Simulation summary

Within r2SCAN, wurtzite AlN with B on 16.7% of the cation sites and Y on 16.7% of the cation sites (stress-free, one quasi-random Al32B8Y8N48 cell, single domain) (remark: not checked against measurements) is found to have a stiffness coefficient C11 of 253 GPa, a stiffness coefficient C12 of 109 GPa, a stiffness coefficient C13 of 110 GPa, a stiffness coefficient C33 of 282 GPa and a stiffness coefficient C44 of 97 GPa. Within r2SCAN+rVV10, wurtzite Al0.67Sc0.33N doped with Hf (18.8% of cation sites), charge-compensated by cation vacancies (6.25% of cation sites) (fully relaxed, single Al20Sc16Hf9N48 SQS, single domain) (remark: not checked against measurements) is found to have a stiffness coefficient C11 of 259 GPa, a stiffness coefficient C12 of 167 GPa, a stiffness coefficient C13 of 136 GPa, a stiffness coefficient C33 of 128 GPa and a stiffness coefficient C44 of 119 GPa. wurtzite Al0.75Sc0.25N doped with 16.7% La on the cation sites ((0001) film, εxx = εyy = -2%, single SQS cell (Al28Sc12La8N48), single ferroelectric domain) was studied in r2SCAN (remark: not checked against measurements), where its stiffness coefficient C11 equals 225 GPa, its stiffness coefficient C12 equals 135 GPa, its stiffness coefficient C13 equals 114 GPa, its stiffness coefficient C33 equals 246 GPa and its stiffness coefficient C44 equals 55 GPa. Within r2SCAN, polar orthorhombic (Pca21) HfO2 with Ti on 6.25% of the cation sites (ε_biax = +2%, (111) film, one Hf30Ti2O64 SQS, monodomain, axes: 1 long, 3 along P (P = 0 in fluorite)) (remark: not checked against measurements) is found to have a stiffness coefficient C11 of 192 GPa, a stiffness coefficient C22 of 372 GPa, a stiffness coefficient C33 of 373 GPa, a stiffness coefficient C23 of 105 GPa, a stiffness coefficient C13 of 32 GPa and a stiffness coefficient C12 of 63 GPa. wurtzite Al0.67Sc0.33N with B on 8.33% of the cation sites ((0001) film at +2% biaxial strain, one quasi-random Al28Sc16B4N48 cell, single domain) was studied in LDA (remark: not checked against measurements), where its stiffness coefficient C11 equals 289 GPa, its stiffness coefficient C12 equals 149 GPa, its stiffness coefficient C13 equals 132 GPa, its stiffness coefficient C33 equals 141 GPa and its stiffness coefficient C44 equals 115 GPa. Within HSE06, polar orthorhombic (Pca21) HfO2 with Y on 6.25% of the cation sites and Nb on 6.25% of the cation sites (σ = 0, Hf28Y2Nb2O64 SQS (one configuration), monodomain, direction 1 = longest axis, direction 3 = +P defined from the fluorite structure) (remark: not checked against measurements) is found to have a stiffness coefficient C11 of 354 GPa, a stiffness coefficient C22 of 410 GPa, a stiffness coefficient C33 of 402 GPa, a stiffness coefficient C23 of 130 GPa, a stiffness coefficient C13 of 100 GPa and a stiffness coefficient C12 of 134 GPa. vacancy-compensated La-doped Pca2₁ HfO2, La on 12.5% of cation sites and vacancies on 3.12% of O sites (σ = 0, Hf28La4O62 SQS (one configuration), monodomain, direction 1 = longest axis, direction 3 = +P defined from the fluorite structure) was studied in r2SCAN+rVV10 (remark: not checked against measurements), where its stiffness coefficient C11 equals 317 GPa, its stiffness coefficient C22 equals 366 GPa, its stiffness coefficient C33 equals 370 GPa, its stiffness coefficient C23 equals 136 GPa, its stiffness coefficient C13 equals 128 GPa and its stiffness coefficient C12 equals 127 GPa. Within HSE06, wurtzite GaN doped with 33.3% Y on the cation sites (fully relaxed, single Ga32Y16N48 SQS, single domain) (remark: not checked against measurements) is found to have a stiffness coefficient C11 of 242 GPa, a stiffness coefficient C12 of 126 GPa, a stiffness coefficient C13 of 116 GPa, a stiffness coefficient C33 of 215 GPa and a stiffness coefficient C44 of 67 GPa. Within r2SCAN+rVV10, vacancy-compensated Mg-doped Pca2₁ Hf0.5Zr0.5O2, Mg on 3.12% of cation sites and vacancies on 1.56% of O sites (ε_biax = +2%, (111) film, one Zr16Hf15MgO63 SQS, monodomain, axes: 1 long, 3 along P (P = 0 in fluorite)) (remark: not checked against measurements) is found to have a stiffness coefficient C11 of 288 GPa, a stiffness coefficient C22 of 372 GPa, a stiffness coefficient C33 of 377 GPa, a stiffness coefficient C23 of 114 GPa, a stiffness coefficient C13 of 78 GPa and a stiffness coefficient C12 of 102 GPa. wurtzite AlN co-doped with Zn (12.5% of cation sites) and Ge (12.5% of cation sites) (fully relaxed, single Al36Zn6Ge6N48 SQS, single domain) was studied in HSE06 (remark: not checked against measurements), where its stiffness coefficient C11 equals 378 GPa, its stiffness coefficient C12 equals 135 GPa, its stiffness coefficient C13 equals 104 GPa, its stiffness coefficient C33 equals 373 GPa and its stiffness coefficient C44 equals 109 GPa. Within LDA, wurtzite AlN co-doped with In (4.17% of cation sites) and Y (4.17% of cation sites) (fully relaxed, single Al44In2Y2N48 SQS, single domain) (remark: not checked against measurements) is found to have a stiffness coefficient C11 of 361 GPa, a stiffness coefficient C12 of 143 GPa, a stiffness coefficient C13 of 117 GPa, a stiffness coefficient C33 of 338 GPa and a stiffness coefficient C44 of 105 GPa. wurtzite ZnO with Ca on 8.33% of the cation sites ((0001) film at +1% biaxial strain, one quasi-random Zn44Ca4O48 cell, single domain) was studied in LDA (remark: not checked against measurements), where its stiffness coefficient C11 equals 207 GPa, its stiffness coefficient C12 equals 130 GPa, its stiffness coefficient C13 equals 116 GPa, its stiffness coefficient C33 equals 180 GPa and its stiffness coefficient C44 equals 39 GPa. wurtzite AlN co-doped with Zn (4.17% of cation sites) and Sn (4.17% of cation sites) (fully relaxed, single Al44Zn2Sn2N48 SQS, single domain) was studied in HSE06 (remark: not checked against measurements), where its stiffness coefficient C11 equals 390 GPa, its stiffness coefficient C12 equals 138 GPa, its stiffness coefficient C13 equals 108 GPa, its stiffness coefficient C33 equals 370 GPa and its stiffness coefficient C44 equals 115 GPa. Within HSE06, hexagonal wurtzite AlN with a cation-site Mg fraction of 2.08% and an anion-site O fraction of 2.08% (fully relaxed, single Al47MgN47O SQS, single domain) (remark: not checked against measurements) is found to have a stiffness coefficient C11 of 400 GPa, a stiffness coefficient C12 of 140 GPa, a stiffness coefficient C13 of 110 GPa, a stiffness coefficient C33 of 371 GPa and a stiffness coefficient C44 of 121 GPa. Within PBEsol, polar orthorhombic (Pca21) ZrO2 with Si on 6.25% of the cation sites (σ = 0, Zr30Si2O64 SQS (one configuration), monodomain, direction 1 = longest axis, direction 3 = +P defined from the fluorite structure) (remark: not checked against measurements) is found to have a stiffness coefficient C11 of 294 GPa, a stiffness coefficient C22 of 351 GPa, a stiffness coefficient C33 of 361 GPa, a stiffness coefficient C23 of 125 GPa, a stiffness coefficient C13 of 97 GPa and a stiffness coefficient C12 of 115 GPa. Within r2SCAN, wurtzite GaN with Yb on 8.33% of the cation sites (stress-free, one quasi-random Ga44Yb4N48 cell, single domain) (remark: not checked against measurements) is found to have a stiffness coefficient C11 of 325 GPa, a stiffness coefficient C12 of 132 GPa, a stiffness coefficient C13 of 106 GPa, a stiffness coefficient C33 of 335 GPa and a stiffness coefficient C44 of 89 GPa. Within r2SCAN, wurtzite GaN co-doped with Zn (33.3% of cation sites) and Nb (16.7% of cation sites) (fully relaxed, single Ga24Zn16Nb8N48 SQS, single domain) (remark: not checked against measurements) is found to have a stiffness coefficient C11 of 276 GPa, a stiffness coefficient C12 of 126 GPa, a stiffness coefficient C13 of 100 GPa, a stiffness coefficient C33 of 251 GPa and a stiffness coefficient C44 of 68 GPa. Within r2SCAN+rVV10, polar orthorhombic (Pca21) ZrO2 with Al on 12.5% of the cation sites and Nb on 12.5% of the cation sites (σ = 0, Zr24Al4Nb4O64 SQS (one configuration), monodomain, direction 1 = longest axis, direction 3 = +P defined from the fluorite structure) (remark: not checked against measurements) is found to have a stiffness coefficient C11 of 241 GPa, a stiffness coefficient C22 of 355 GPa, a stiffness coefficient C33 of 349 GPa, a stiffness coefficient C23 of 122 GPa, a stiffness coefficient C13 of 60 GPa and a stiffness coefficient C12 of 94 GPa. Within LDA, polar orthorhombic (Pca21) ZrO2 with Y on 6.25% of the cation sites and compensating vacancies on 1.56% of the O sites ((001) film at -3% biaxial strain, one quasi-random Zr30Y2O63 cell, single domain, axis 1 the long one and 3 along the polarization as counted from fluorite) (remark: not checked against measurements) is found to have a stiffness coefficient C11 of 445 GPa, a stiffness coefficient C22 of 380 GPa, a stiffness coefficient C33 of 426 GPa, a stiffness coefficient C23 of 161 GPa, a stiffness coefficient C13 of 163 GPa and a stiffness coefficient C12 of 232 GPa. wurtzite GaN doped with 8.33% Gd on the cation sites ((0001) film, εxx = εyy = 0%, single SQS cell (Ga44Gd4N48), single ferroelectric domain) was studied in LDA (remark: not checked against measurements), where its stiffness coefficient C11 equals 321 GPa, its stiffness coefficient C12 equals 137 GPa, its stiffness coefficient C13 equals 112 GPa, its stiffness coefficient C33 equals 338 GPa and its stiffness coefficient C44 equals 84 GPa. Within r2SCAN, vacancy-compensated Be-doped Pca2₁ Hf0.5Zr0.5O2, Be on 3.12% of cation sites and vacancies on 1.56% of O sites (ε_biax = -2%, (001) film, one Zr16Hf15BeO63 SQS, monodomain, axes: 1 long, 3 along P (P = 0 in fluorite)) (remark: not checked against measurements) is found to have a stiffness coefficient C11 of 415 GPa, a stiffness coefficient C22 of 390 GPa, a stiffness coefficient C33 of 403 GPa, a stiffness coefficient C23 of 140 GPa, a stiffness coefficient C13 of 123 GPa and a stiffness coefficient C12 of 179 GPa. Within LDA, polar orthorhombic (Pca21) ZrO2 with Al on 3.12% of the cation sites, Ga on 3.12% of the cation sites and compensating vacancies on 1.56% of the O sites (stress-free, one quasi-random Zr30AlGaO63 cell, single domain, axis 1 the long one and 3 along the polarization as counted from fluorite) (remark: not checked against measurements) is found to have a stiffness coefficient C11 of 341 GPa, a stiffness coefficient C22 of 386 GPa, a stiffness coefficient C33 of 385 GPa, a stiffness coefficient C23 of 134 GPa, a stiffness coefficient C13 of 112 GPa and a stiffness coefficient C12 of 144 GPa. B4 Ga0.75Sc0.25N with 2.08% cation deficiency and 2.08% nitrogen deficiency in the form of charge-compensating vacancies (fully relaxed, single Ga35Sc12N47 SQS, single domain) was studied in HSE06 (remark: not checked against measurements), where its stiffness coefficient C11 equals 276 GPa, its stiffness coefficient C12 equals 126 GPa, its stiffness coefficient C13 equals 101 GPa, its stiffness coefficient C33 equals 256 GPa and its stiffness coefficient C44 equals 76 GPa. polar orthorhombic (Pca21) Hf0.5Zr0.5O2 with Lu on 6.25% of the cation sites and Ta on 6.25% of the cation sites (σ = 0, Hf14Zr14Lu2Ta2O64 SQS (one configuration), monodomain, direction 1 = longest axis, direction 3 = +P defined from the fluorite structure) was studied in PBEsol (remark: not checked against measurements), where its stiffness coefficient C11 equals 371 GPa, its stiffness coefficient C22 equals 382 GPa, its stiffness coefficient C33 equals 371 GPa, its stiffness coefficient C23 equals 127 GPa, its stiffness coefficient C13 equals 114 GPa and its stiffness coefficient C12 equals 147 GPa. Within r2SCAN, vacancy-compensated La-doped Pca2₁ Hf0.5Zr0.5O2, La on 6.25% of cation sites and vacancies on 1.56% of O sites (ε_biax = +2%, (001) film, one Hf15Zr15La2O63 SQS, monodomain, axes: 1 long, 3 along P (P = 0 in fluorite)) (remark: not checked against measurements) is found to have a stiffness coefficient C11 of 167 GPa, a stiffness coefficient C22 of 327 GPa, a stiffness coefficient C33 of 329 GPa, a stiffness coefficient C23 of 98 GPa, a stiffness coefficient C13 of 48 GPa and a stiffness coefficient C12 of 45 GPa. Within PBEsol, wurtzite Al0.75Sc0.25N doped with 8.33% La on the cation sites ((0001) film, εxx = εyy = 0%, single SQS cell (Al32Sc12La4N48), single ferroelectric domain) (remark: not checked against measurements) is found to have a stiffness coefficient C11 of 255 GPa, a stiffness coefficient C12 of 138 GPa, a stiffness coefficient C13 of 117 GPa, a stiffness coefficient C33 of 211 GPa and a stiffness coefficient C44 of 77 GPa. Within r2SCAN+rVV10, hexagonal wurtzite AlN with a cation-site Ca fraction of 4.17% and an anion-site O fraction of 4.17% (fully relaxed, single Al46Ca2N46O2 SQS, single domain) (remark: not checked against measurements) is found to have a stiffness coefficient C11 of 379 GPa, a stiffness coefficient C12 of 140 GPa, a stiffness coefficient C13 of 110 GPa, a stiffness coefficient C33 of 348 GPa and a stiffness coefficient C44 of 114 GPa. polar orthorhombic (Pca21) HfO2 with Mg on 3.12% of the cation sites and compensating vacancies on 1.56% of the O sites ((001) film at +3% biaxial strain, one quasi-random Hf31MgO63 cell, single domain, axis 1 the long one and 3 along the polarization as counted from fluorite) was studied in r2SCAN+rVV10 (remark: not checked against measurements), where its stiffness coefficient C11 equals 155 GPa, its stiffness coefficient C22 equals 348 GPa, its stiffness coefficient C33 equals 344 GPa, its stiffness coefficient C23 equals 96 GPa, its stiffness coefficient C13 equals 38 GPa and its stiffness coefficient C12 equals 25 GPa. wurtzite GaN doped with Ca on 12.5% of cation sites and charge-compensated by vacancies on 4.17% of the N sites (fully relaxed, single Ga42Ca6N46 SQS, single domain) was studied in r2SCAN+rVV10 (remark: not checked against measurements; the gap is narrow, which makes responses unsure), where its stiffness coefficient C11 equals 259 GPa, its stiffness coefficient C12 equals 114 GPa, its stiffness coefficient C13 equals 93 GPa, its stiffness coefficient C33 equals 281 GPa and its stiffness coefficient C44 equals 75 GPa. wurtzite GaN with Mg on 12.5% of the cation sites and Mo on 4.17% of the cation sites (stress-free, one quasi-random Ga40Mg6Mo2N48 cell, single domain) was studied in r2SCAN (remark: not checked against measurements), where its stiffness coefficient C11 equals 317 GPa, its stiffness coefficient C12 equals 125 GPa, its stiffness coefficient C13 equals 94 GPa, its stiffness coefficient C33 equals 322 GPa and its stiffness coefficient C44 equals 86 GPa. wurtzite AlN co-doped with B (12.5% of cation sites) and La (12.5% of cation sites) (fully relaxed, single Al36B6La6N48 SQS, single domain) was studied in r2SCAN+rVV10 (remark: not checked against measurements), where its stiffness coefficient C11 equals 222 GPa, its stiffness coefficient C12 equals 97 GPa, its stiffness coefficient C13 equals 110 GPa, its stiffness coefficient C33 equals 289 GPa and its stiffness coefficient C44 equals 79 GPa. (C, O)-codoped wurtzite Al0.67Sc0.33N (2.08% and 2.08% of anion sites, respectively) (fully relaxed, single Al32Sc16CN46O SQS, single domain) was studied in HSE06 (remark: not checked against measurements), where its stiffness coefficient C11 equals 315 GPa, its stiffness coefficient C12 equals 151 GPa, its stiffness coefficient C13 equals 132 GPa, its stiffness coefficient C33 equals 208 GPa and its stiffness coefficient C44 equals 106 GPa.